First-principles data

Q: What does r²SCAN give for V_{Pb}^0 (site 1 of 3) in Pb3S4Se2Sn3 in P3m1, trigonal (36-atom simulation cell) (remark: doubtful: the cells may differ in a second way, such as a distortion that only some of them made, so their differences needn't come from the stated change)?
A: The maximum host-atom displacement Δr_max is 0.285 angstrom.

Q: What does r²SCAN give for a neutral H interstitial in Mn3Fe4Co in C2/m (32-atom cell) (remark: doubtful: the cell may not be fully relaxed)?
A: The maximum host-atom displacement Δr_max is 0.189 angstrom.